Ta7Co (space group Pm-3) (-0.75% biaxial strain in the (001) plane) was studied in EAM (force field), where its volume equals 17.5 Å³/atom.
antifluorite K2ReCl6 (space group Fm-3m) was studied in GW (G₀W₀@r2SCAN) (remark: not the ground state), where its median energy of the optical transitions equals 11.54 eV.
Within BEEF-vdW, Ag7Cu (space group Fm-3m) is found to have a density of states within about 0.2 eV of the Fermi level of 0.299 states/eV per atom, a shear modulus (Hill average) of 32.77 GPa, a Young's modulus (Hill average) of 86.50 GPa, an elastic constant C11 of 104.2 GPa, an elastic constant C12 of 67.94 GPa and an elastic constant C44 of 48.64 GPa.
Within LDA, HgZnSSe (space group R3m) (remark: without LO-TO splitting) is found to have a highest zone-center phonon frequency of 280 cm-1.
Within PET-OMat-S (machine-learned potential), Si2S3Se (space group P-1) (P-1 order with 0% unlike pairs) (remark: doubtful: it includes the strain energy of another functional's geometry) is found to have an energy relative to the Cm order of -1.277 meV/atom.
Within PBEsol, Ag2HgSnSTe3 (space group Cc) is found to have a volume of 30.4 Å³/atom.
TiC (space group P63/mmc) (at 4 GPa) was studied in LDA, where its calculated band gap equals 0.00 eV.
Cs5LiSbAs (space group R3m) was studied in HSE06, where its calculated smallest direct gap equals 1.668 eV and its hole mass (harmonic mean over directions) equals 1.083 m_e.
Within PET-OMAD-S (machine-learned potential), ZrTaAl (space group P63/mmc) is found to have a lowest optical phonon at the zone centre (negative if imaginary) of 82.64 cm⁻¹.
Mn3Pt (space group P63/mmc) was studied in PBEsol, where its density of states within about 0.2 eV of the Fermi level equals 0.563 states/eV per atom.
Within rev-vdW-DF2, SnS2 (space group R-3m) is found to have a hole mass (harmonic mean over directions) of 0.922 m_e.
Within LDA, SrScFe4Ge4 (space group C2/m) (remark: doubtful: it includes the strain energy of another functional's geometry) is found to have a formation energy of -0.39 eV/atom.